r²SCAN+rVV10 gives trigonal AcH2At in P-3m1 an electron band mass of 0.76 m_e.

r²SCAN+rVV10 gives orthorhombic C7H5F2NO2 in P2_12_12_1 an electron band mass of 6.60 m_e.

DFT (r2SCAN) predicts that rhombohedral In2ZnBiO6 in R3 has an electron band mass of 1.40 m_e.

r²SCAN+rVV10 gives monoclinic Sn2TeSe6 in C2/m an electron band mass of 0.36 m_e.

r²SCAN+rVV10 predicts that CaSc2Te4 in P2/m has an electron band mass of 0.46 m_e.

DFT (r2SCAN) predicts that rhombohedral YCaPS in R3m has an electron band mass of 0.33 m_e.

r²SCAN+U gives monoclinic MnKF4 in P2_1/c an electron band mass of 11.00 m_e.

r²SCAN+U predicts that trigonal Mo2InYO8 in P-3m1 has an electron band mass of 1.60 m_e.